Neutral antisite La on the Ni sublattice in LaIr₃Ni₂ (P6/mmm, no. 191) (36-atom simulation cell) was studied in hybrid DFT (HSE06), where its electronic DOS in a window of about ±0.4 eV centered on the Fermi energy equals 0.568 states/eV per atom.